Crystal  Space group  Theory  Result
ordered H<sub>2</sub>Al<sub>0.5</sub>In<sub>0.5</sub>Cl<sub>5</sub>  P1, #1  MACE-MPA-0+D3(BJ) (machine-learned potential)  Hill shear modulus 4.02 GPa; VRH Young's modulus 9.99 GPa; Γ-point frequency of the computational cell's topmost phonon branch 2553 cm⁻¹; alloy formation enthalpy from the P1 parent compounds H<sub>2</sub>AlCl<sub>5</sub> and H<sub>2</sub>InCl<sub>5</sub> -0.782 meV/atom; Poisson's ratio (Hill) 0.242
Sc<sub>4</sub>Ta<sub>2</sub>B<sub>3</sub>C  P1, #1  PET-OMat-S (machine-learned potential)  Hill shear modulus 67.33 GPa; VRH Young's modulus 165.9 GPa; alloy formation enthalpy from the C2/c parent compounds Sc<sub>2</sub>TaC<sub>2</sub> and Sc<sub>2</sub>TaB<sub>2</sub> 0.073 meV/atom; Poisson's ratio (Hill) 0.232; aggregate compressional wave velocity V<sub>P</sub> 5.626 km/s; aggregate shear-wave velocity V<sub>S</sub> 3.322 km/s
MgSc<sub>5</sub>Pt<sub>4</sub>  P4/mmm, #123  PET-MAD-S 1.6 (machine-learned potential)  Hill shear modulus 33.92 GPa; VRH Young's modulus 90.53 GPa; second-order elastic constant C<sub>11</sub> 135.6 GPa; second-order elastic constant C<sub>12</sub> 89.31 GPa; second-order elastic constant C<sub>13</sub> 79.32 GPa; second-order elastic constant C<sub>33</sub> 89.18 GPa
BaSn<sub>3</sub>  I4/mmm, #139  MACE-MPA-0 (machine-learned potential)  Hill shear modulus 16.73 GPa; VRH Young's modulus 43.23 GPa; second-order elastic constant C<sub>11</sub> 62.18 GPa; second-order elastic constant C<sub>12</sub> 15.18 GPa; second-order elastic constant C<sub>13</sub> 24.72 GPa; second-order elastic constant C<sub>33</sub> 58.58 GPa
Sc<sub>4</sub>O<sub>5</sub>  I4/m, #87  MACE-MPA-0 (machine-learned potential)  Hill shear modulus 72.55 GPa; VRH Young's modulus 181.6 GPa; second-order elastic constant C<sub>11</sub> 211.0 GPa; second-order elastic constant C<sub>12</sub> 38.22 GPa; second-order elastic constant C<sub>13</sub> 88.88 GPa; second-order elastic constant C<sub>33</sub> 271.8 GPa
CuNi<sub>3</sub>O<sub>4</sub>  Fmmm, #69  MACE-MPA-0 (machine-learned potential)  Hill shear modulus 34.72 GPa; VRH Young's modulus 94.13 GPa; Γ-point frequency of the computational cell's topmost phonon branch 488.1 cm⁻¹; alloy formation enthalpy from the P42/mmc parent compounds CuO and NiO -37.36 meV/atom; Poisson's ratio (Hill) 0.356; aggregate compressional wave velocity V<sub>P</sub> 5.189 km/s
Cu<sub>2</sub>GaBSe<sub>3</sub>S  Pm, #6  PET-MAD-S 1.6 (machine-learned potential)  Hill shear modulus 35.79 GPa; VRH Young's modulus 92.76 GPa; Γ-point frequency of the computational cell's topmost phonon branch 703.5 cm⁻¹; alloy formation enthalpy from the Ama2 parent compounds Cu<sub>2</sub>GaBSe<sub>4</sub> and Cu<sub>2</sub>GaBS<sub>4</sub> 3.233 meV/atom; Poisson's ratio (Hill) 0.296; aggregate compressional wave velocity V<sub>P</sub> 4.820 km/s
IrCu  C2/m, #12  PET-OMat-S (machine-learned potential)  Hill shear modulus 82.33 GPa; VRH Young's modulus 219.1 GPa; Poisson's ratio (Hill) 0.331; aggregate compressional wave velocity V<sub>P</sub> 4.534 km/s; aggregate shear-wave velocity V<sub>S</sub> 2.280 km/s; θ<sub>D</sub>^el 320.4 K
NbRu<sub>5</sub>Al<sub>4</sub>  P4/mmm, #123  PET-OMAD-S (machine-learned potential)  Hill shear modulus 107.6 GPa; VRH Young's modulus 275.7 GPa; second-order elastic constant C<sub>11</sub> 342.2 GPa; second-order elastic constant C<sub>12</sub> 148.7 GPa; second-order elastic constant C<sub>13</sub> 140.6 GPa; second-order elastic constant C<sub>33</sub> 344.2 GPa
RbScF<sub>2</sub>Cl<sub>2</sub>  P4/mmm, #123  PET-MAD-S 1.6 (machine-learned potential)  Hill shear modulus 23.19 GPa; VRH Young's modulus 59.23 GPa; second-order elastic constant C<sub>11</sub> 129.7 GPa; second-order elastic constant C<sub>12</sub> 13.46 GPa; second-order elastic constant C<sub>13</sub> 16.21 GPa; second-order elastic constant C<sub>33</sub> 65.38 GPa
PdAu<sub>4</sub>Ag<sub>3</sub>  I4/mmm, #139  PET-OMat-S (machine-learned potential)  Hill shear modulus 24.76 GPa; VRH Young's modulus 69.41 GPa; second-order elastic constant C<sub>11</sub> 137.8 GPa; second-order elastic constant C<sub>12</sub> 101.1 GPa; second-order elastic constant C<sub>13</sub> 110.7 GPa; second-order elastic constant C<sub>33</sub> 136.7 GPa
Rb<sub>2</sub>LiCrI<sub>6</sub>  P-3m1, #164  PET-OMat-S (machine-learned potential)  Hill shear modulus 2.64 GPa; VRH Young's modulus 7.09 GPa; second-order elastic constant C<sub>11</sub> 16.72 GPa; second-order elastic constant C<sub>12</sub> 5.43 GPa; second-order elastic constant C<sub>13</sub> 1.47 GPa; second-order elastic constant C<sub>33</sub> 18.48 GPa
AgGa<sub>2</sub>AsS<sub>2</sub>  F222, #22  r²SCAN  Hill shear modulus 27.42 GPa; VRH Young's modulus 72.75 GPa; Poisson's ratio (Hill) 0.327; aggregate compressional wave velocity V<sub>P</sub> 4.703 km/s; aggregate shear-wave velocity V<sub>S</sub> 2.386 km/s; θ<sub>D</sub>^el 283.3 K
Rh<sub>3</sub>Cu  R-3m, #166  MACE-MPA-0 (machine-learned potential)  Hill shear modulus 102.2 GPa; VRH Young's modulus 265.8 GPa; second-order elastic constant C<sub>11</sub> 404.2 GPa; second-order elastic constant C<sub>12</sub> 158.7 GPa; second-order elastic constant C<sub>13</sub> 124.3 GPa; second-order elastic constant C<sub>33</sub> 383.2 GPa
Pd<sub>4</sub>Au<sub>5</sub>  Immm, #71  PET-OMat-S (machine-learned potential)  Hill shear modulus 30.86 GPa; VRH Young's modulus 86.65 GPa; Poisson's ratio (Hill) 0.404; aggregate compressional wave velocity V<sub>P</sub> 3.504 km/s; aggregate shear-wave velocity V<sub>S</sub> 1.408 km/s; θ<sub>D</sub>^el 185.7 K
ordered AlAs<sub>0.25</sub>Sb<sub>0.75</sub>  P3m1, #156  MACE-MPA-0 (machine-learned potential)  Hill shear modulus 25.57 GPa; VRH Young's modulus 66.42 GPa; second-order elastic constant C<sub>11</sub> 88.60 GPa; second-order elastic constant C<sub>12</sub> 39.40 GPa; second-order elastic constant C<sub>13</sub> 33.88 GPa; second-order elastic constant C<sub>33</sub> 103.5 GPa
MgHfN<sub>2</sub>  R-3m, #166  r²SCAN  Hill shear modulus 147.4 GPa; VRH Young's modulus 355.9 GPa; second-order elastic constant C<sub>11</sub> 483.8 GPa; second-order elastic constant C<sub>12</sub> 103.7 GPa; second-order elastic constant C<sub>13</sub> 68.28 GPa; second-order elastic constant C<sub>33</sub> 391.1 GPa
FeCo4  P-3m1  EAM (force field)  Hill shear modulus 56.28 GPa; VRH Young's modulus 152.5 GPa; second-order elastic constant C<sub>11</sub> 240.2 GPa; second-order elastic constant C<sub>12</sub> 161.0 GPa; second-order elastic constant C<sub>13</sub> 108.4 GPa; second-order elastic constant C<sub>33</sub> 339.9 GPa
Mg<sub>2</sub>Hg<sub>4</sub>Se<sub>5</sub>S  P1, #1  GGA-PBEsol  Hill shear modulus 14.20 GPa; VRH Young's modulus 38.98 GPa; Γ-point frequency of the computational cell's topmost phonon branch 315.2 cm⁻¹; alloy formation enthalpy from the Cm parent compounds MgHg<sub>2</sub>S<sub>3</sub> and MgHg<sub>2</sub>Se<sub>3</sub> 3.822 meV/atom; Poisson's ratio (Hill) 0.372; aggregate compressional wave velocity V<sub>P</sub> 3.283 km/s
PdPtSi<sub>4</sub>  Fdd2, #43  MACE-MPA-0 (machine-learned potential)  Hill shear modulus 54.84 GPa; VRH Young's modulus 147.5 GPa; Γ-point frequency of the computational cell's topmost phonon branch 406.0 cm⁻¹; alloy formation enthalpy from the Pnnm parent compounds PtSi<sub>2</sub> and PdSi<sub>2</sub> -3.002 meV/atom; Poisson's ratio (Hill) 0.345; aggregate compressional wave velocity V<sub>P</sub> 5.723 km/s
ordered MgGeP<sub>1.5</sub>Sb<sub>0.5</sub>  C2, #5  SevenNet-l3i5 (machine-learned potential)  Hill shear modulus 20.31 GPa; VRH Young's modulus 54.34 GPa; Γ-point frequency of the computational cell's topmost phonon branch 349.1 cm⁻¹; Poisson's ratio (Hill) 0.337; aggregate compressional wave velocity V<sub>P</sub> 4.913 km/s; aggregate shear-wave velocity V<sub>S</sub> 2.434 km/s
ordered Cd<sub>0.6</sub>Zn<sub>0.4</sub>S<sub>0.6</sub>Te<sub>0.4</sub>  Cm, #8  PET-OMat-S (machine-learned potential)  Hill shear modulus 19.62 GPa; VRH Young's modulus 51.84 GPa; Poisson's ratio (Hill) 0.321; aggregate compressional wave velocity V<sub>P</sub> 3.863 km/s; aggregate shear-wave velocity V<sub>S</sub> 1.982 km/s; θ<sub>D</sub>^el 219.7 K
CoCu<sub>8</sub>  I4/mmm, #139  MACE-MPA-0 (machine-learned potential)  Hill shear modulus 50.75 GPa; VRH Young's modulus 135.2 GPa; second-order elastic constant C<sub>11</sub> 221.3 GPa; second-order elastic constant C<sub>12</sub> 60.79 GPa; second-order elastic constant C<sub>13</sub> 119.6 GPa; second-order elastic constant C<sub>33</sub> 164.3 GPa
KRb5Au2Br4  C2/m  r²SCAN  Hill shear modulus 6.66 GPa; VRH Young's modulus 17.13 GPa; alloy formation enthalpy from the Immm parent compounds Rb<sub>3</sub>AuBr<sub>2</sub> and K<sub>3</sub>AuBr<sub>2</sub> 1.973 meV/atom; Poisson's ratio (Hill) 0.286; aggregate compressional wave velocity V<sub>P</sub> 2.358 km/s; aggregate shear-wave velocity V<sub>S</sub> 1.292 km/s